Simulation summary

α-cristobalite SiO2(101) with 4.9 × 10¹⁴ F atoms per cm², ligand transfer F* + HCOOH → HCOO* + HF, which hands HCOO to a top Si atom (originally bonded to 3 O and 1 F), 1.63 nm^2 surface supercell by r2SCAN+rVV10 => zero-point correction to the activation barrier (from the adsorbed state) -0.05 eV, zero-point correction to the transition-state energy (relative to the separated reactants) -0.02 eV, zero-point correction to the adsorption energy before reaction 0.04 eV, zero-point correction to the reaction energy (from the separated reactants to the separated products) -0.08 eV